Q: What does r2SCAN with HSE06 band edges give for a N vacancy in YSc2N3 [P-3m1, No. 164] (1b (0, 0, 0.5)) (remark: further charges may be stable; Its formation energy is below zero at every Fermi level, so either the crystal takes up this defect in bulk, or a competing phase that would limit it isn't listed)?
A: The number of unpaired electrons in the +3 charge state is 0.00 and the number of unpaired electrons in the +2 charge state is 1.